formula, symmetry, system, functional, result
NiAl, Pm-3m, "randomly placed interstitial N atoms, 2.8 per 100 lattice sites", PBEsol, typical nearest-neighbor distance d(N–N) 4.70 Å; typical separation of N from its nearest Al neighbour 1.95 Å; typical separation of N from its nearest Ni neighbour 1.85 Å; typical nearest-neighbor distance d(Al–Al) 2.81 Å; typical separation of Al from its nearest Ni neighbour 2.45 Å; typical nearest-neighbor distance d(Ni–Ni) 2.81 Å
Ta₂N, P3̄m1, "Ta lattice sites left vacant at random, 18% of Ta sites, equivalent to 12.1 per 100 total lattice sites", PBEsol, typical nearest-neighbor distance d(N–N) 2.97 Å; typical separation of N from its nearest Ta neighbour 2.07 Å; typical nearest-neighbor distance d(Ta–Ta) 2.89 Å